crystal  symmetry  theory  result
orthorhombic Ta4Mn3Co  Pmmm  r²SCAN+SOC  orbital moments (spins along c, Co) 0.090 μB
tetragonal Cr3Ru  P4/mmm  r²SCAN+SOC  orbital moments (spins along c, Ru) 0.067 μB; orbital moments (spins along a, Ru) 0.084 μB
tetragonal Heusler Rh2FeSn  -  r²SCAN+SOC  orbital moments (spins along c, Rh) 0.030 μB; orbital moments (spins along c, Fe) 0.065 μB; orbital moments (spins along a, Rh) 0.027 μB; orbital moments (spins along a, Fe) 0.054 μB
tetragonal MnPdPt4As  P4/mmm  r²SCAN+SOC  orbital moments (spins along a, Pt) 0.001 μB; orbital moments (spins along a, As) -0.004 μB
tetragonal KGdTe4  P4/nbm  r²SCAN+SOC  orbital moments (spins along [110], Te) 0.001 μB; orbital moments (spins along [1 −1 0], Te) 0.004 μB
Ni2WSe4  I-42m  r²SCAN+SOC  orbital moments (spins along c, Se) 0.001 μB; orbital moments (spins along a, Se) 0.002 μB
tetragonal VCr2Co5  I4/mmm  r²SCAN+SOC  orbital moments (spins along c, Cr) -0.010 μB; orbital moments (spins along a, Cr) -0.004 μB
Co2N  Pnnm  r²SCAN+SOC  orbital moments (spins along a, Co) 0.037 μB
rhombohedral Ta4Nb3Co6  R-3m  r²SCAN+SOC  orbital moments (spins along [2 1 −2], Co) 0.066 μB
Mg2Sc3CrS8  R-3m  r²SCAN+SOC  orbital moments (spins along c, Cr) -0.018 μB; orbital moments (spins along a, Cr) -0.018 μB
monoclinic AcFeN3  C2/m  r²SCAN+SOC  orbital moments (spins along [−0.73 0.15 1], Fe) 0.036 μB; orbital moments (spins along [0.64 −0.07 1], Fe) 0.045 μB
tetragonal FeNi2Ga3  P4/mmm  r²SCAN+SOC  orbital moments (spins along c, Fe) 0.057 μB; orbital moments (spins along b, Fe) 0.063 μB
orthorhombic Zr3MnN  Cmcm  r²SCAN+SOC  orbital moments (spins along b, Mn) -0.003 μB; orbital moments (spins along c, Mn) 0.000 μB
orthorhombic TiTe  Pnma  r²SCAN+SOC  orbital moments (spins along a, Te) 0.003 μB; orbital moments (spins along c, Ti) -0.022 μB; orbital moments (spins along c, Te) 0.003 μB
trigonal Cs3KMn2Cl8  P-3m1  r²SCAN+SOC  orbital moments (spins along c, Mn) 0.004 μB; orbital moments (spins along a, Mn) 0.005 μB
rhombohedral K3Na8Fe(NO3)2(SO4)6·6H2O  R-3  r²SCAN+SOC  orbital moments (spins along c, Fe) 0.016 μB; orbital moments (spins along a, Fe) 0.015 μB
tetragonal RhPd12Au3  P4/mmm  r²SCAN+SOC  orbital moments (spins along c, Rh) 0.142 μB; orbital moments (spins along a, Rh) 0.139 μB
hexagonal ZrMn6Si6  P6/mmm  r²SCAN+SOC  orbital moments (spins along c, Mn) 0.022 μB; orbital moments (spins along a, Mn) 0.016 μB
orthorhombic CaFeGaO4  Cmcm  r²SCAN+SOC  orbital moments (spins along [0 1 0.04], Fe) 0.017 μB; orbital moments (spins along a, Fe) 0.015 μB
orthorhombic MnIn2TeO8  Cmmm  r²SCAN+SOC  orbital moments (spins along [0.08 1 0], Mn) -0.021 μB
tetragonal Mn2Fe  I4/mmm  r²SCAN+SOC  orbital moments (spins along c, Mn) 0.005 μB; orbital moments (spins along c, Fe) 0.048 μB; orbital moments (spins along a, Mn) 0.005 μB; orbital moments (spins along a, Fe) 0.049 μB
tetragonal LaCo2GeP  I4mm  r²SCAN+SOC  orbital moments (spins along c, P) 0.002 μB; orbital moments (spins along a, P) 0.001 μB
orthorhombic RhPd4Pt3  Pmm2  r²SCAN+SOC  orbital moments (spins along b, Rh) 0.089 μB; orbital moments (spins along a, Rh) 0.060 μB
Mg2FeNbO6  R3  r²SCAN+SOC  orbital moments (spins along c, Fe) 0.015 μB; orbital moments (spins along a, Fe) 0.015 μB